Computed values

Compound & Symmetry & Case & Theory & Remark & Total magnetic moment difference (cell with one vacancy minus perfect cell) [μ_B] \\
\hline
MgSi5P2 & No. 115 & neutral Mg-site vacancy & DFT-r2SCAN & - & 0.00 \\
Ca2Mg3AgAs4 & No. 164 & neutral Ca-site vacancy & DFT-r2SCAN & - & 0.00 \\
Nd2Os3B5 & C2 & neutral Nd vacancy & DFT-r2SCAN & 4f moments left out & 0.00 \\
scandium aluminate & No. 161 & neutral Sc-site vacancy & DFT-r2SCAN & - & 3 \\
PbSm2ZrO7 & No. 74 & neutral O-site vacancy & DFT-r2SCAN & 4f moments left out & 0.00 \\
Ta2NbW5Os & No. 12 & neutral Nb-site vacancy & DFT-r2SCAN & - & 0.00 \\
IrO2 & P42/mnm & neutral O vacancy & DFT-r2SCAN & - & 0.00 \\
K18Ni10Sn11O40 & No. 1 & neutral Sn-site vacancy & r2SCAN+U & - & -2 \\